Calculated properties

Q: What does r2SCAN+rVV10 give for tetragonal TmTe2 [No. 129]?
A: The volume-normalized absorption cross section of a small nanosphere in water (400–700 nm) is 11 μm²/μm³ and the volume-normalized absorption cross section of a small nanosphere in water (700–1350 nm) is 11 μm²/μm³.

Q: What does r2SCAN+rVV10 give for tetragonal Rb2Li2TeSe [No. 99]?
A: The energy spacing of the two uppermost valence bands is 0.00 eV.

Q: What does r2SCAN+rVV10 give for orthorhombic Y6ZnSe4 [No. 63]?
A: The DOS(E_F) is 0.66 per eV per atom.

Task: estimate the r2SCAN meta-GGA result for tetragonal Fe2IrSi [No. 99].
Answer: plasma frequency ω_p 4.46 eV, Fermi velocity v_F (rms) 5.50 ×10⁵ m/s, ρ_0 × λ 15.4 ×10⁻¹⁶ Ω m², minimum plasma frequency 3.64 eV, Drude plasma energy (maximum over directions) 4.81 eV and ρλ along the most favorable axis 13.5 ×10⁻¹⁶ Ω m²

Task: estimate the r2SCAN meta-GGA result for MgIn4 [I4/m].
Answer: width of the hyperbolic frequency range 0.00 eV and average interband ε₂ between 800 and 2500 nm 83

Q: What does r2SCAN+U shifted to the HSE06 gap give for rhombohedral Ba2FeOsO6 [No. 166]?
A: The n_∞ is 2.32, the high-frequency relative permittivity is 5.39, the n(589 nm) is 2.52, the long-wavelength refractive-index anisotropy is 0.092, the birefringence Δn at 589 nm is 0.130 and the photon energy at which the direct absorption coefficient reaches 1 μm⁻¹ is 2.64 eV.

Task: estimate the r2SCAN meta-GGA result for triclinic Ag6S2F3 [No. 2].
Answer: DOS(E_F) 0.35 per eV per atom

Q: What does r2SCAN+U give for tetragonal Cs2TlNiOF5 [No. 107]?
A: The atomic volume is 17.2 Å³/atom.

Task: estimate the HSE06 hybrid DFT result for rhombohedral LiPaNS [No. 166].
Answer: calculated band gap E_g 0.71 eV

Q: What does r2SCAN+rVV10 give for CsPdCl3 [Pm-3m]?
A: The enthalpy of formation is -1.44 eV atom⁻¹.

Q: What does r2SCAN meta-GGA give for tetragonal Rh4IrPt4 [No. 139]?
A: The per-atom electron population of the occupied Rh(4d) states is 8.2, the Rh 4d-band center vs. E_F (occupied states) is -2.98 eV, the per-atom electron population of the occupied Ir(5d) states is 7.9, the Ir 5d-band center vs. E_F (occupied states) is -3.38 eV, the per-atom electron population of the occupied Pt(5d) states is 8.8 and the Pt 5d-band center vs. E_F (occupied states) is -3.97 eV.

Q: What does r2SCAN meta-GGA give for tetragonal LaRh2GeSi [No. 107]?
A: The plasma frequency ω_p is 3.96 eV, the Fermi velocity v_F (rms) is 4.78 ×10⁵ m/s, the ρ_0 × λ is 16.4 ×10⁻¹⁶ Ω m², the minimum plasma frequency is 3.30 eV, the Drude plasma energy (maximum over directions) is 5.02 eV and the ρλ along the most favorable axis is 11.0 ×10⁻¹⁶ Ω m².

Task: estimate the r2SCAN meta-GGA result for monoclinic LaAu(CO3)2 [No. 15].
Answer: atomic volume 14.5 Å³/atom

Q: What does r2SCAN meta-GGA give for orthorhombic VW2 [No. 69]?
A: The volume-normalized absorption cross section of a small nanosphere in water (400–700 nm) is 11 μm²/μm³ and the volume-normalized absorption cross section of a small nanosphere in water (700–1350 nm) is 4.3 μm²/μm³.

Q: What does r2SCAN meta-GGA give for orthorhombic WRh2Cu [No. 59]?
A: The DOS(E_F) is 0.42 per eV per atom.

Q: What does r2SCAN+rVV10 give for monoclinic SrAl2SnS6 [No. 15]?
A: The elastic stiffness constant C44 is 32.7 GPa, the elastic stiffness constant C55 is 31.3 GPa, the elastic stiffness constant C66 is 18.8 GPa, the elastic stiffness constant C15 is 2.9 GPa, the elastic stiffness constant C25 is 6.7 GPa and the elastic stiffness constant C35 is -8.1 GPa.

Task: estimate the r2SCAN meta-GGA result for tetragonal YPt3Ga4 [No. 123].
Answer: width of the hyperbolic frequency range 0.00 eV and average interband ε₂ between 800 and 2500 nm 41

Q: What does r2SCAN meta-GGA give for Li3Ca2TaO6 [C2/m]?
A: The per-atom electron population of the occupied Ta(5d) states is 2.4, the DOS-weighted average of E − E_VBM over occupied Ta 5d states is -3.11 eV, the per-atom electron population of the occupied O(2p) states is 5.2 and the DOS-weighted average of E − E_VBM over occupied O 2p states is -1.57 eV.

Task: estimate the r2SCAN meta-GGA result for orthorhombic Y5As4S [No. 71] (remark: metallic, and in good metals electrons carry most of the heat).
Answer: bulk modulus divided by modulus of rigidity 1.43, compressional wave velocity 5.51 km/s, S-wave velocity V_S 3.31 km/s, average sound velocity 3.66 km/s, Debye temperature T_D 378 K and glass limit of κ_lat 0.81 W/(m K)

Q: What does r2SCAN+U shifted to the HSE06 gap give for trigonal RbTlUCl6 [No. 163]?
A: The photon energy at which the direct absorption coefficient reaches 1 μm⁻¹ is 4.42 eV, the calculated optical absorption onset relative to E_g is 1.20 eV, the photon energy at which the direct absorption coefficient reaches 10 μm⁻¹ is 4.98 eV, the direct absorption coefficient at 589 nm is 0.00 per μm and the η_max of an ideal 0.5 μm thick solar cell (direct transitions only) is 0.2 %.

Task: estimate the r2SCAN meta-GGA result for orthorhombic ZrVCr [No. 74].
Answer: elastic stiffness constant C11 125 GPa, elastic stiffness constant C12 85.9 GPa, elastic stiffness constant C13 72.1 GPa, elastic stiffness constant C22 150 GPa, elastic stiffness constant C23 92.8 GPa and elastic stiffness constant C33 138 GPa

Task: estimate the r2SCAN shifted to the HSE06 gap + SOC result for monoclinic KBiSn2F8 [No. 10].
Answer: real part of the refractive index for E ∥ a at 589 nm 1.85, refractive index n_b at 589 nm 1.85 and n(589 nm, E ⊥ ab) 1.97

Q: What does r2SCAN meta-GGA give for rhombohedral Zr6SnN [No. 148]?
A: The ρλ product along the least favorable axis is 30.9 ×10⁻¹⁶ Ω m².

Task: estimate the r2SCAN+rVV10 result for Ba2Sc2Sb2P [I4/mmm].
Answer: lightness in the CIE L*a*b* color space 68, CIELAB a* (+ red, − green) 0.00, color parameter b* -2 and C* value in CIELAB color space 2